First-principles data

| formula | case | method | remark | enthalpy at 298 K relative to the separated reactants [kJ/mol] |
|---|---|---|---|---|
| gas-phase W(CH3)6···Zn(C2H5)2 adduct formed prior to ligand exchange to W(C2H5)(CH3)5 and Zn(C2H5)(CH3) | S = 0 | r²SCAN-D4//ωB97X-D3(BJ) | not checked against measurements | -16.0 |
| the reactant complex of the gas-phase abstraction Pt(CH3)2(cod) + F → Pt(cyclo[CH2CH2CHCHCH2CHCHCH])(CH3)2 + HF | doublet; cod: 1,5-cyclooctadiene | r²SCAN-D4//ωB97X-D3(BJ) | not checked against measurements | -206.0 |
| reactant complex of the gas-phase ligand exchange TaCp(CO)4 + AlH3 → TaH(CO)4 + AlH2Cp | S = 0 | r²SCAN-D4//ωB97X-D3(BJ) | not checked against measurements | -44.0 |
| an intermediate of the gas-phase ligand exchange Ru(acac)2(CO)2 + BH3 → RuH(acac)(CO)2 + BH2OC(CH3)(CHC(CH3)(O)) | singlet, with both the old and the new bonds; acac: acetylacetonate | PBE0-D3(BJ)//ωB97X-D3(BJ) | not checked against measurements | -110.1 |
| gas-phase adduct of BBr3 with (CH3)3CNH2 preceding protonolysis to BBr2NHC(CH3)3 and HBr | S = 0 | PBE0-D3(BJ)//ωB97X-D3(BJ) | not checked against measurements | -125.1 |
| product complex (PC) for the ligand exchange GeH4(g) + AlI3(g) → GeH3I(g) + AlHI2(g) | S = 0 | PW6B95-D3(BJ)//ωB97X-D3(BJ) | not checked against measurements | 18.4 |
| gas-phase Ga(CH3)F2···Al(CH3)3 adduct formed prior to ligand exchange to Ga(CH3)2F and Al(CH3)2F | S = 0 | PW6B95-D3(BJ)//ωB97X-D3(BJ) | not checked against measurements | -49.2 |
| product complex of the gas-phase abstraction Mo(PhMe)2 + OH → Mo(cyclo[C(CH2)CHCHCHCHCH])(PhMe) + H2O | doublet state | ωB97M-V//ωB97X-D3(BJ) | not checked against measurements | -156.7 |
| reactant complex of the gas-phase abstraction Mo((CH3)3CN)2Cl2 + H → Mo(CH3C(CH2)(CH3)N)((CH3)3CN)Cl2 + H2 | doublet state | ωB97M-V//ωB97X-D3(BJ) | not checked against measurements | 2.2 |
| reactant complex of the gas-phase abstraction Rh(EtCp)(CO)2 + CH3 → Rh(cyclo[C(CHCH3)CHCHCHCH])(CO)2 + CH4 | doublet state | r²SCAN-D4//ωB97X-D3(BJ) | not checked against measurements | -3.9 |
| the product complex of the gas-phase ligand exchange Rh(CH3)F5 + Al(CH3)3 → Rh(CH3)2F4 + Al(CH3)2F | quartet | PW6B95-D3(BJ)//ωB97X-D3(BJ) | not checked against measurements; a species has a lower, rearranged form; a species is a high-lying quartet, not what would really form | -576.6 |
| the reactant complex of the gas-phase protolysis Al(CH3CH(CH3)O)(CH3)2 + PH3 → Al(CH3)2(PH2) + CH3CH(CH3)OH | singlet | r²SCAN-D4//ωB97X-D3(BJ) | not checked against measurements | -40.1 |